With r²SCAN, we obtain for Co3Pt intermetallic (#221) a magnetization M of 1.59 μB/atom. With r²SCAN, we obtain for Li3Pd intermetallic (#225) a magnetization M of 0.00 μB/atom. Calculations on strontium nickel germanide (SrNi3Ge2) (#194) with r²SCAN yield a magnetization M of 0.00 μB/atom. Calculations on silver trifluoride (AgF3) (#167) with HSE yield a magnetization M of 0.00 μB/atom. With r2SCAN+rVV10, we obtain for thallium lead mercury telluride (Tl2PbHgTe4) (#21) a magnetization M of 0.00 μB/atom. Calculations on KAcPoTe (#187) with r2SCAN+rVV10 yield a magnetization M of 0.00 μB/atom. With r2SCAN+rVV10, we obtain for Na2Ti2TeO8 (#58) a magnetization M of 0.00 μB/atom. With PBE0, we obtain for elpasolite K2NaInF6 a magnetization M of 0.00 μB/atom. Calculations on alpha-NaVO2 with r2SCAN+rVV10 yield a magnetization M of 0.00 μB/atom. Calculations on calcium yttrium phosphide (Ca2Y2P3) (#166) with r2SCAN+rVV10 yield a magnetization M of 0.00 μB/atom. With r²SCAN, we obtain for Ti2Ta2AlC3 MAX phase a magnetization M of 0.00 μB/atom. Calculations on tungsten ruthenium boride (WRuB2) (#44) with r²SCAN yield a magnetization M of 0.00 μB/atom. Calculations on CsVTe3 (P63/mmc) with GGA-PBE yield a magnetization M of 0.00 μB/atom. Calculations on thorium rhodium tin arsenide (ThRh6SnAs3) (#187) with r²SCAN yield a magnetization M of 0.00 μB/atom. With r2SCAN+U, we obtain for FeClF2 (#9) a magnetization M of 0.00 μB/atom. Calculations on K2MnP2O7 (#1) with r2SCAN+U yield a magnetization M of 0.00 μB/atom.